Simulation summary

Crystal  System  Theory  Remark  Result
isolated Cr⁰–Fe⁰ atom pair  lowest potential curve found, separated-atom asymptote set to zero  scalar-relativistic MP2  not checked against measurements  energy relative to the separated atoms at R = 0.25 Å 6947.7 eV; energy relative to the separated atoms at R = 0.3 Å 4445.2 eV; energy relative to the separated atoms at R = 0.35 Å 2999.3 eV; energy relative to the separated atoms at R = 0.4 Å 2120.6 eV; energy relative to the separated atoms at R = 0.45 Å 1535.9 eV; energy relative to the separated atoms at R = 0.5 Å 1073.6 eV
isolated Ni⁰–Ba⁰ atom pair  lowest potential curve found, separated-atom asymptote set to zero  scalar-relativistic MP2  not checked against measurements; far from CCSD(T), as second order isn't enough  energy relative to the separated atoms at R = 1.5 Å 9.863 eV; energy relative to the separated atoms at R = 1.6 Å 4.149 eV; energy relative to the separated atoms at R = 1.8 Å -1.569 eV; energy relative to the separated atoms at R = 2 Å -3.416 eV
isolated Na⁰–Lu⁰ atom pair  lowest potential curve found, separated-atom asymptote set to zero  scalar-relativistic ωB97M-V  not checked against measurements  energy relative to the separated atoms at R = 1.2 Å 42.06 eV; energy relative to the separated atoms at R = 1.3 Å 29.07 eV; energy relative to the separated atoms at R = 1.4 Å 20.30 eV; energy relative to the separated atoms at R = 1.5 Å 14.28 eV; energy relative to the separated atoms at R = 1.6 Å 10.11 eV; energy relative to the separated atoms at R = 1.8 Å 5.392 eV
isolated O⁰–Pd⁰ atom pair  lowest potential curve found, separated-atom asymptote set to zero  scalar-relativistic CCSD(T)  not checked against measurements  energy relative to the separated atoms at R = 1.3 Å 6.066 eV; energy relative to the separated atoms at R = 1.4 Å 1.841 eV; energy relative to the separated atoms at R = 1.5 Å -0.469 eV; energy relative to the separated atoms at R = 1.6 Å -1.712 eV
isolated He⁰–Y⁰ atom pair  lowest potential curve found, separated-atom asymptote set to zero  scalar-relativistic PBE0  not checked against measurements  energy relative to the separated atoms at R = 3.5 Å 0.033 eV
system of two uncharged Zr atoms in free space  lowest potential curve found, separated-atom asymptote set to zero  scalar-relativistic ωB97M-V  not checked against measurements; the basis may hold a barely bound electron too tightly  energy relative to the separated atoms at R = 0.35 Å 6593.8 eV
isolated Al⁰–Co⁰ atom pair  lowest potential curve found, separated-atom asymptote set to zero  scalar-relativistic r²SCAN  not checked against measurements; r2SCAN's free Co atom has a configuration that isn't the lowest in CCSD(T)  energy relative to the separated atoms at R = 0.8 Å 147.7 eV; energy relative to the separated atoms at R = 0.9 Å 87.74 eV; energy relative to the separated atoms at R = 1 Å 52.70 eV; energy relative to the separated atoms at R = 1.1 Å 32.00 eV; energy relative to the separated atoms at R = 1.2 Å 19.83 eV; energy relative to the separated atoms at R = 1.3 Å 12.48 eV
isolated Si⁰–In⁰ atom pair  lowest potential curve found, separated-atom asymptote set to zero  scalar-relativistic PBE0  not checked against measurements  energy relative to the separated atoms at R = 0.25 Å 7417.5 eV; energy relative to the separated atoms at R = 0.3 Å 4930.9 eV; energy relative to the separated atoms at R = 0.35 Å 3432.6 eV; energy relative to the separated atoms at R = 0.4 Å 2417.5 eV; energy relative to the separated atoms at R = 0.45 Å 1737.9 eV; energy relative to the separated atoms at R = 0.5 Å 1280.8 eV
isolated In⁰–Os⁰ atom pair  lowest potential curve found, separated-atom asymptote set to zero  scalar-relativistic r²SCAN  not checked against measurements; lacks spin-orbit coupling, which matters here  energy relative to the separated atoms at R = 1.8 Å 7.378 eV; energy relative to the separated atoms at R = 2 Å 1.427 eV; energy relative to the separated atoms at R = 2.2 Å -1.249 eV; energy relative to the separated atoms at R = 2.4 Å -2.361 eV
isolated Te⁰–Hg⁰ atom pair  lowest potential curve found, separated-atom asymptote set to zero  scalar-relativistic LDA  not checked against measurements  energy relative to the separated atoms at R = 0.9 Å 550.8 eV; energy relative to the separated atoms at R = 1 Å 348.6 eV; energy relative to the separated atoms at R = 1.1 Å 221.3 eV; energy relative to the separated atoms at R = 1.2 Å 141.1 eV; energy relative to the separated atoms at R = 1.3 Å 90.41 eV; energy relative to the separated atoms at R = 1.4 Å 58.06 eV
isolated Sr⁰–Cs⁰ atom pair  lowest potential curve found, separated-atom asymptote set to zero  scalar-relativistic PBE0  not checked against measurements  energy relative to the separated atoms at R = 0.35 Å 8150.6 eV; energy relative to the separated atoms at R = 0.4 Å 5583.3 eV; energy relative to the separated atoms at R = 0.45 Å 3989.9 eV; energy relative to the separated atoms at R = 0.5 Å 2962.8 eV; energy relative to the separated atoms at R = 0.6 Å 1728.1 eV; energy relative to the separated atoms at R = 0.7 Å 1025.1 eV
isolated Cd⁰–Hg⁰ atom pair  lowest potential curve found, separated-atom asymptote set to zero  scalar-relativistic ωB97M-V  not checked against measurements  energy relative to the separated atoms at R = 0.4 Å 8443.5 eV; energy relative to the separated atoms at R = 0.45 Å 5891.8 eV; energy relative to the separated atoms at R = 0.5 Å 4249.3 eV; energy relative to the separated atoms at R = 0.6 Å 2371.5 eV; energy relative to the separated atoms at R = 0.7 Å 1371.7 eV; energy relative to the separated atoms at R = 0.8 Å 815.0 eV
isolated Li⁰–Ti⁰ atom pair  lowest potential curve found, separated-atom asymptote set to zero  scalar-relativistic LDA  not checked against measurements  energy relative to the separated atoms at R = 1.3 Å 4.255 eV; energy relative to the separated atoms at R = 1.4 Å 2.788 eV; energy relative to the separated atoms at R = 1.5 Å 1.829 eV; energy relative to the separated atoms at R = 1.6 Å 1.161 eV; energy relative to the separated atoms at R = 1.8 Å 0.122 eV; energy relative to the separated atoms at R = 2 Å -0.611 eV
isolated Cl⁰–Cr⁰ atom pair  lowest potential curve found, separated-atom asymptote set to zero  scalar-relativistic MP2  not checked against measurements  energy relative to the separated atoms at R = 0.2 Å 7853.7 eV; energy relative to the separated atoms at R = 0.25 Å 5009.2 eV; energy relative to the separated atoms at R = 0.3 Å 3283.7 eV; energy relative to the separated atoms at R = 0.35 Å 2239.2 eV; energy relative to the separated atoms at R = 0.4 Å 1575.6 eV; energy relative to the separated atoms at R = 0.45 Å 1137.0 eV
an isolated pair of neutral He and Pd atoms  lowest electronic state found, relative to the separate atoms  scalar-relativistic PBE0  not checked against measurements  energy relative to the separated atoms at R = 0.3 Å 811.6 eV; energy relative to the separated atoms at R = 0.35 Å 562.4 eV; energy relative to the separated atoms at R = 0.4 Å 395.0 eV; energy relative to the separated atoms at R = 0.45 Å 281.8 eV; energy relative to the separated atoms at R = 0.5 Å 204.3 eV; energy relative to the separated atoms at R = 0.6 Å 112.5 eV
isolated Be⁰–Se⁰ atom pair  lowest potential curve found, separated-atom asymptote set to zero  scalar-relativistic MP2  not checked against measurements  energy relative to the separated atoms at R = 0.35 Å 813.0 eV; energy relative to the separated atoms at R = 0.4 Å 594.0 eV; energy relative to the separated atoms at R = 0.45 Å 434.9 eV; energy relative to the separated atoms at R = 0.5 Å 319.8 eV; energy relative to the separated atoms at R = 0.6 Å 179.5 eV; energy relative to the separated atoms at R = 0.7 Å 107.2 eV
isolated O⁰–Ga⁰ atom pair  lowest potential curve found, separated-atom asymptote set to zero  scalar-relativistic MP2  not checked against measurements; less sure, as one determinant describes the pair poorly  energy relative to the separated atoms at R = 0.3 Å 2041.7 eV
isolated O⁰–Cs⁰ atom pair  lowest potential curve found, separated-atom asymptote set to zero  scalar-relativistic CCSD(T)  not checked against measurements  energy relative to the separated atoms at R = 1.8 Å -1.496 eV; energy relative to the separated atoms at R = 2 Å -2.583 eV
isolated Al⁰–Sc⁰ atom pair  lowest potential curve found, separated-atom asymptote set to zero  scalar-relativistic CCSD(T)  not checked against measurements  energy relative to the separated atoms at R = 0.45 Å 859.4 eV; energy relative to the separated atoms at R = 0.5 Å 634.2 eV; energy relative to the separated atoms at R = 0.6 Å 373.1 eV; energy relative to the separated atoms at R = 0.7 Å 240.2 eV; energy relative to the separated atoms at R = 0.8 Å 164.9 eV; energy relative to the separated atoms at R = 0.9 Å 113.8 eV
an isolated pair of neutral B and Sb atoms  lowest electronic state found, relative to the separate atoms  scalar-relativistic LDA  not checked against measurements  energy relative to the separated atoms at R = 0.9 Å 71.51 eV; energy relative to the separated atoms at R = 1 Å 45.52 eV; energy relative to the separated atoms at R = 1.1 Å 28.86 eV; energy relative to the separated atoms at R = 1.2 Å 17.68 eV; energy relative to the separated atoms at R = 1.3 Å 10.02 eV; energy relative to the separated atoms at R = 1.4 Å 4.792 eV
isolated P⁰–Se⁰ atom pair  lowest potential curve found, separated-atom asymptote set to zero  scalar-relativistic ωB97M-V  not checked against measurements  energy relative to the separated atoms at R = 0.5 Å 1032.6 eV; energy relative to the separated atoms at R = 0.6 Å 577.9 eV; energy relative to the separated atoms at R = 0.7 Å 335.5 eV; energy relative to the separated atoms at R = 0.8 Å 208.0 eV; energy relative to the separated atoms at R = 0.9 Å 135.2 eV; energy relative to the separated atoms at R = 1 Å 89.62 eV
isolated Ti⁰–Bi⁰ atom pair  lowest potential curve found, separated-atom asymptote set to zero  scalar-relativistic PBE0  not checked against measurements  energy relative to the separated atoms at R = 0.3 Å 10218.4 eV; energy relative to the separated atoms at R = 0.35 Å 6838.7 eV; energy relative to the separated atoms at R = 0.4 Å 4687.6 eV; energy relative to the separated atoms at R = 0.45 Å 3322.6 eV; energy relative to the separated atoms at R = 0.5 Å 2426.4 eV; energy relative to the separated atoms at R = 0.6 Å 1355.9 eV
isolated S⁰–Os⁰ atom pair  lowest potential curve found, separated-atom asymptote set to zero  scalar-relativistic Hartree-Fock  not checked against measurements; lacks spin-orbit coupling, which matters here  energy relative to the separated atoms at R = 1.6 Å 6.218 eV; energy relative to the separated atoms at R = 1.8 Å 0.471 eV; energy relative to the separated atoms at R = 2 Å -1.307 eV
isolated C⁰–Na⁰ atom pair  lowest potential curve found, separated-atom asymptote set to zero  scalar-relativistic MP2  not checked against measurements  energy relative to the separated atoms at R = 0.3 Å 740.6 eV; energy relative to the separated atoms at R = 0.35 Å 525.0 eV; energy relative to the separated atoms at R = 0.4 Å 376.0 eV; energy relative to the separated atoms at R = 0.45 Å 272.3 eV; energy relative to the separated atoms at R = 0.5 Å 199.7 eV; energy relative to the separated atoms at R = 0.6 Å 111.7 eV
isolated Si⁰–Hg⁰ atom pair  lowest potential curve found, separated-atom asymptote set to zero  scalar-relativistic r²SCAN  not checked against measurements  energy relative to the separated atoms at R = 0.25 Å 10425.4 eV; energy relative to the separated atoms at R = 0.3 Å 6686.4 eV; energy relative to the separated atoms at R = 0.35 Å 4505.3 eV; energy relative to the separated atoms at R = 0.4 Å 3141.9 eV; energy relative to the separated atoms at R = 0.45 Å 2236.7 eV; energy relative to the separated atoms at R = 0.5 Å 1621.8 eV
isolated H⁰–Cl⁰ atom pair  lowest potential curve found, separated-atom asymptote set to zero  scalar-relativistic MP2  not checked against measurements  energy relative to the separated atoms at R = 0.25 Å 285.1 eV; energy relative to the separated atoms at R = 0.3 Å 202.1 eV; energy relative to the separated atoms at R = 0.35 Å 147.7 eV; energy relative to the separated atoms at R = 0.4 Å 109.2 eV; energy relative to the separated atoms at R = 0.45 Å 80.78 eV; energy relative to the separated atoms at R = 0.5 Å 59.40 eV
an isolated pair of neutral C and N atoms  lowest electronic state found, relative to the separate atoms  scalar-relativistic Hartree-Fock  not checked against measurements  energy relative to the separated atoms at R = 0.05 Å 8784.9 eV; energy relative to the separated atoms at R = 0.07 Å 5639.8 eV; energy relative to the separated atoms at R = 0.1 Å 3406.2 eV; energy relative to the separated atoms at R = 0.125 Å 2416.1 eV; energy relative to the separated atoms at R = 0.15 Å 1783.0 eV; energy relative to the separated atoms at R = 0.2 Å 1047.8 eV
isolated Cr⁰–Ag⁰ atom pair  lowest potential curve found, separated-atom asymptote set to zero  scalar-relativistic MP2  not checked against measurements  energy relative to the separated atoms at R = 0.7 Å 564.1 eV; energy relative to the separated atoms at R = 0.8 Å 328.8 eV; energy relative to the separated atoms at R = 0.9 Å 200.6 eV; energy relative to the separated atoms at R = 1 Å 126.2 eV; energy relative to the separated atoms at R = 1.1 Å 80.64 eV; energy relative to the separated atoms at R = 1.2 Å 52.30 eV
isolated He⁰–Pb⁰ atom pair  lowest potential curve found, separated-atom asymptote set to zero  scalar-relativistic Hartree-Fock  not checked against measurements  energy relative to the separated atoms at R = 0.1 Å 9940.9 eV; energy relative to the separated atoms at R = 0.125 Å 6762.7 eV; energy relative to the separated atoms at R = 0.15 Å 4805.7 eV; energy relative to the separated atoms at R = 0.2 Å 2676.3 eV; energy relative to the separated atoms at R = 0.25 Å 1659.8 eV; energy relative to the separated atoms at R = 0.3 Å 1105.2 eV
isolated Si⁰–Lu⁰ atom pair  lowest potential curve found, separated-atom asymptote set to zero  scalar-relativistic LDA  not checked against measurements  energy relative to the separated atoms at R = 0.6 Å 766.9 eV; energy relative to the separated atoms at R = 0.7 Å 447.5 eV; energy relative to the separated atoms at R = 0.8 Å 278.1 eV; energy relative to the separated atoms at R = 0.9 Å 178.1 eV; energy relative to the separated atoms at R = 1 Å 114.0 eV; energy relative to the separated atoms at R = 1.1 Å 72.47 eV
isolated Ge⁰–Cd⁰ atom pair  lowest potential curve found, separated-atom asymptote set to zero  scalar-relativistic Hartree-Fock  not checked against measurements; the basis may hold a barely bound electron too tightly  energy relative to the separated atoms at R = 0.35 Å 6338.1 eV
isolated H⁰–Mo⁰ atom pair  lowest potential curve found, separated-atom asymptote set to zero  scalar-relativistic r²SCAN  not checked against measurements  energy relative to the separated atoms at R = 1.2 Å 0.939 eV; energy relative to the separated atoms at R = 1.3 Å -0.572 eV; energy relative to the separated atoms at R = 1.4 Å -1.508 eV